When LiMg7Hg7TcSe8S8 (Pm) is calculated with r2SCAN+rVV10, the net magnetic moment μ is 0.00 μ_B/atom. When cubic Na3Dy4Cu24AuO32 (Im-3) is calculated with r2SCAN+U, the bulk modulus B is 166 GPa. When trigonal Ga2SbAsSe2 (P3m1) is calculated with r2SCAN, the net magnetic moment μ is 0.00 μ_B/atom. We ran r2SCAN+rVV10 on tetragonal LiBaMgAlSiN4 (P4_2) and found that its ΔHf is -1.17 eV/atom.